First-principles data

crystal	system	functional	remark	result
amorphous ternary oxide containing gallium and zinc in a mole ratio of 2 to 1	O atom (bonded to 2 Ga and 1 Zn; 2.92 Å from the defect) at an O vacancy (charge 0; the missing O was bonded to 3 Ga; nearest metals Ga at 1.6 Å, Ga at 1.7 Å, Zn at 3.4 Å, Zn at 3.4 Å and Ga at 3.5 Å)	r2SCAN	such values missed their lab check; a learned potential made the glass; includes a lasting rearrangement of the glass; the sign means little, as η is near 1	¹⁷O quadrupole coupling constant (C_Q) -4.36 MHz; η (EFG) 0.94
amorphous phase of In-Ga-Zn-O with 2:3:1 cation stoichiometry	O atom (bonded to 2 Ga and 2 Zn; 2.92 Å from the defect) at interstitial H (charge -1; as H on metal; nearest metals Ga at 1.9 Å, In at 1.9 Å, Ga at 3.0 Å, Ga at 3.2 Å and Ga at 3.3 Å)	r2SCAN	such values missed their lab check; a learned potential made the glass; usually not the lowest form at this charge	¹⁷O quadrupole coupling constant (C_Q) 3.07 MHz; η (EFG) 0.34
amorphous In-Ga oxide (In:Ga = 1:5)	O atom (bonded to 2 Ga; to 3 Ga without the defect; 2.31 Å from the defect) at an O vacancy (charge +2; the missing O was bonded to 3 Ga; nearest metals Ga at 1.6 Å, Ga at 2.4 Å, Ga at 3.1 Å, In at 3.3 Å and Ga at 3.6 Å)	r2SCAN	such values missed their lab check; a learned potential made the glass; includes a lasting rearrangement of the glass; the sign means little, as η is near 1	¹⁷O quadrupole coupling constant (C_Q) -5.56 MHz; η (EFG) 0.92
amorphous ternary oxide containing indium and gallium in a mole ratio of 2 to 1	O atom (bonded to 1 In and 2 Ga; 3.01 Å from the defect) at interstitial H (charge +1; as a hydroxyl; nearest metals In at 2.5 Å, In at 2.6 Å, Ga at 2.6 Å, In at 3.0 Å and In at 3.3 Å)	HSE06 on r2SCAN geometries	such values missed their lab check; a learned potential made the glass	¹⁷O quadrupole coupling constant (C_Q) 5.19 MHz